DFT results

Task: estimate the HSE06 ΔSCF on r²SCAN+rVV10 geometries result for an F atom (bonded to Cl, and to Hf of the surface; F-Cl 1.93 Å, F-surface Hf 2.20 Å) of intact adsorbed ClF3 on clean monoclinic HfO2(-111) slab (coverage = 0.76/nm2) (remark: not checked against measurements; at best metastable, as a reacted form is lower; less sure, as electrons probably drifted into a level that the hole pulls down).
Answer: F 1s XPS peak shift on the binding-energy scale (zero at F bonded to Cl in gas-phase ClF3, with its heavy neighbor 1.71 Å away) -2.29 eV